Computed values

crystal & method & remark & result \\
\hline
−1.5%-strained Al$_{40}$Ga$_6$B$_2$N$_{48}$ containing Ge as an impurity & r2SCAN (Freysoldt) & - & depth of E(+/−) 0.198 eV; effective correlation energy U -0.0836 eV \\
20 um 3C-C with 5E15/cm3 doping & Band-to-band tunnelling model with HSE06 gap and PBE momentum matrix elements & an upper limit & log10 of the tunneling current density at breakdown -20 A/cm² \\